Zr3S2Te2Se2 (P1), P1 ordered phase, 67% dissimilar pairs / rev-vdW-DF2 / computed band-gap energy: 0.0 eV
K2TeI2Br2 (P42/mnm) / HSE06 / computed band-gap energy: 2.5 eV
Cd6LaSc (P4/mmm), -0.8% biaxial strain parallel to (001) / PBEsol / computed band-gap energy: 0.0 eV
Ni2In3 (P-3m1) / MS1 / computed band-gap energy: 0.0 eV
C6H4ClNO (P21), at a pressure of 1.5 GPa / mTASK / computed band-gap energy: 1.7 eV
Zr2S2SeTe (Pm) / HSE12s / computed band-gap energy: 0.6 eV
BaSrAl4Se4Te4 (C222) / HSE06 / computed band-gap energy: 2.9 eV
Ta2Co3Al3 (P4mm) / HSE06 / computed band-gap energy: 0.0 eV
HfZr2S3Te3 (Cm) / TM / computed band-gap energy: 0.0 eV
LaAu2Li2 (I4/mmm), +0.8% biaxial strain parallel to (001) / TM / computed band-gap energy: 0.0 eV
ZrMn2Zn3 (P4/mmm), -2% biaxial strain parallel to (001) / N12 / computed band-gap energy: 0.0 eV
WCu2Al (P4/mmm) / r2SCAN / computed band-gap energy: 0.0 eV